Q: What does hybrid DFT (HSE06) give for a tin–hydrogen defect pair (Sn_{Si}–Hᵢ) in low quartz (SiO₂) (charge 0, spin 1/2, about C1 symmetry, nucleus: O with 1 Si at 1.61 Å and 1 Sn at 1.95 Å, 1.95 Å from the atom with the most spin)?
A: The principal ¹⁷O hyperfine value (smallest in size) is -40.4 MHz, the principal ¹⁷O hyperfine value (middle in size) is -40.9 MHz, the principal ¹⁷O hyperfine value (largest in size) is -103 MHz and the core-polarization part of the isotropic ¹⁷O hyperfine coupling is 16.3 MHz.

Q: What does hybrid DFT (HSE06) give for a fluorine–hydrogen defect pair (F_{O}–Hᵢ) in alpha-Al₂O₃ (R3̄c, No. 167) (charge +1, spin 1/2, about C1 symmetry, nucleus: O with 4 Al at 1.84 to 1.99 Å and 1 H at 2.04 Å, 2.04 Å from the atom with the most spin) (remark: this charge is never the stable one)?
A: The principal ¹⁷O hyperfine value (smallest in size) is -31.9 MHz, the principal ¹⁷O hyperfine value (middle in size) is -32.0 MHz, the principal ¹⁷O hyperfine value (largest in size) is -60.3 MHz and the core-polarization part of the isotropic ¹⁷O hyperfine coupling is 6.98 MHz.

Task: estimate the hybrid DFT (HSE06) result for a substitutional tungsten impurity at the hafnium site in monoclinic HfO₂ (charge -1, spin 3/2, about C1 symmetry, nucleus: O with 3 Hf at 2.12 to 2.26 Å and 1 W at 2.22 Å, 2.22 Å from the atom with the most spin).
Answer: principal ¹⁷O hyperfine value (smallest in size) 0.12 MHz, principal ¹⁷O hyperfine value (middle in size) -4.02 MHz, principal ¹⁷O hyperfine value (largest in size) -4.89 MHz and core-polarization part of the isotropic ¹⁷O hyperfine coupling 1.13 MHz